First-principles data

InGaZnO4 (P2/m), Ga on Zn's site next to a vacancy of Zn, with its cations ordered, net spin 1 μB at charge +2 and 0 μB at charge +1 / HSE06 (remark: one charge is never the lowest (negative U); such barriers missed their lab check, and real ones can be far lower) / E$_b$,n (classical, CC diagram, q = +2 before capture) 0.03 eV / Marcus electron-capture barrier, q = +2 0.05 eV / classical hole trapping barrier from configuration-coordinate potential energy curves, defect charge +1 before capture 0.02 eV / Marcus barrier for valence-band hole capture by the +1 charge state 0.03 eV
monoclinic HfO$_2$, silicon-tungsten pair ($\mathrm{Si_{Hf}}$–$\mathrm{W_{Hf}}$), charge -2, spin 1, about C1 symmetry, nucleus: W with 6 O at 2.02 to 2.24 Å, part of the defect and with the most spin / PBEsol on HSE06 geometries (remark: may be spin-contaminated) / Voronoi spin population of the atom 2.051 electrons